{"formula": "TlYSn2Cl8", "sg": "P-1", "xc": "r²SCAN+rVV10", "6s orbital population per Tl atom (occupied states)": 2.0, "barycentre of the filled part of the Tl 6s band referenced to the valence band edge Ev [eV]": -3.25, "6p orbital population per Tl atom (occupied states)": 0.7, "4d orbital population per Y atom (occupied states)": 1.6, "5s orbital population per Sn atom (occupied states)": 1.9, "barycentre of the filled part of the Sn 5s band referenced to the valence band edge Ev [eV]": -4.35}
{"formula": "CdInSnBr5", "sg": "C2/c", "xc": "r²SCAN+rVV10", "4d orbital population per Cd atom (occupied states)": 10, "barycentre of the filled part of the Cd 4d band referenced to the valence band edge Ev [eV]": -8.19, "5s orbital population per In atom (occupied states)": 2.0, "barycentre of the filled part of the In 5s band referenced to the valence band edge Ev [eV]": -2.38, "5p orbital population per In atom (occupied states)": 0.8, "5s orbital population per Sn atom (occupied states)": 2.0}
{"formula": "NaZn(CO3)(OH)", "sg": "Pc", "xc": "DFT-r2SCAN", "2p orbital population per O atom (occupied states)": 5.0, "barycentre of the filled part of the O 2p band referenced to the valence band edge Ev [eV]": -3.34}
{"formula": "Li6NBr3", "sg": "P2_1/c", "xc": "DFT-r2SCAN", "2p orbital population per N atom (occupied states)": 5.1, "barycentre of the filled part of the N 2p band referenced to the valence band edge Ev [eV]": -0.19, "4p orbital population per Br atom (occupied states)": 5.7, "barycentre of the filled part of the Br 4p band referenced to the valence band edge Ev [eV]": -3.65}
{"formula": "KV2(P2O7)2", "sg": "P-1", "xc": "r²SCAN+U", "3p orbital population per K atom (occupied states)": 6.0, "EF-referenced center of mass of the occupied K 3p partial DOS [eV]": -12.65, "3d orbital population per V atom (occupied states)": 2.9, "EF-referenced center of mass of the occupied V 3d partial DOS [eV]": -3.36, "3p orbital population per P atom (occupied states)": 1.1, "EF-referenced center of mass of the occupied P 3p partial DOS [eV]": -7.05}
{"formula": "Sr2Nb2O7", "sg": "Cmcm", "xc": "DFT-r2SCAN", "4d orbital population per Nb atom (occupied states)": 2.5, "barycentre of the filled part of the Nb 4d band referenced to the valence band edge Ev [eV]": -3.65, "2p orbital population per O atom (occupied states)": 5.0, "barycentre of the filled part of the O 2p band referenced to the valence band edge Ev [eV]": -2.18}
{"formula": "Mg8Au3Sn2", "sg": "Cmmm", "xc": "DFT-r2SCAN", "5d orbital population per Au atom (occupied states)": 9.8, "EF-referenced center of mass of the occupied Au 5d partial DOS [eV]": -5.09, "5s orbital population per Sn atom (occupied states)": 1.8, "EF-referenced center of mass of the occupied Sn 5s partial DOS [eV]": -7.49, "5p orbital population per Sn atom (occupied states)": 4.4, "EF-referenced center of mass of the occupied Sn 5p partial DOS [eV]": -2.18}
{"formula": "Fr2TlGaF6", "sg": "Fm-3m", "xc": "DFT-r2SCAN", "6s orbital population per Tl atom (occupied states)": 1.9, "barycentre of the filled part of the Tl 6s band referenced to the valence band edge Ev [eV]": -1.93, "6p orbital population per Tl atom (occupied states)": 0.5, "barycentre of the filled part of the Tl 6p band referenced to the valence band edge Ev [eV]": -3.74, "4s orbital population per Ga atom (occupied states)": 0.4, "barycentre of the filled part of the Ga 4s band referenced to the valence band edge Ev [eV]": -5.72}
{"formula": "Ta4Ru", "sg": "I4/m", "xc": "DFT-r2SCAN", "5d orbital population per Ta atom (occupied states)": 4.0, "EF-referenced center of mass of the occupied Ta 5d partial DOS [eV]": -2.25, "4d orbital population per Ru atom (occupied states)": 7.2, "EF-referenced center of mass of the occupied Ru 4d partial DOS [eV]": -3.13}
{"formula": "BaPdAuIn2", "sg": "P4/nmm", "xc": "DFT-r2SCAN", "5s orbital population per In atom (occupied states)": 1.4, "EF-referenced center of mass of the occupied In 5s partial DOS [eV]": -5.42, "5p orbital population per In atom (occupied states)": 2.3, "EF-referenced center of mass of the occupied In 5p partial DOS [eV]": -2.54}
{"formula": "MgZr5", "sg": "Cm", "xc": "DFT-r2SCAN", "4d orbital population per Zr atom (occupied states)": 3.2, "EF-referenced center of mass of the occupied Zr 4d partial DOS [eV]": -1.39}
{"formula": "Hf2Ru3Si4", "sg": "C2/c", "xc": "DFT-r2SCAN", "5d orbital population per Hf atom (occupied states)": 3.2, "EF-referenced center of mass of the occupied Hf 5d partial DOS [eV]": -3.30, "4d orbital population per Ru atom (occupied states)": 7.5, "EF-referenced center of mass of the occupied Ru 4d partial DOS [eV]": -3.42, "3p orbital population per Si atom (occupied states)": 2.7, "EF-referenced center of mass of the occupied Si 3p partial DOS [eV]": -4.72}